Calculated properties

With r2SCAN, we obtain for an O vacancy in the interfacial region of orthorhombic HfO2(100) on amorphous Al2O3 (layer: amorphous Al2O3, distance from interface 2: 3.9 Å, bonded atoms: 3 Al) (remark: one site in one model; a nearby site is lower; a lower state of another sort isn't counted; includes a wider rearrangement of the stack; not converged with the cell's size; a lower structure may be missing; the same calculation in HSE06 missed its lab check) a (+2/0) charge transition level above the VBM of orthorhombic HfO2 of 3.30 eV.
Calculations on an O vacancy with 2 N in place of 2 O beside it near the interface of orthorhombic HfO2(100) on amorphous SiO2 (orthorhombic HfO2 side, distance to interface 1 = 0.7 Å) with HISS (remark: one site in one model; involves a charge at which two N have bonded as N2 or its anion; the defect moves or rebonds away from this site; includes a wider rearrangement of the stack; its depth differs with its charge; the same calculation in HSE06 missed its lab check) yield a (+6/+4) charge transition level above the VBM of orthorhombic HfO2 of 1.93 eV.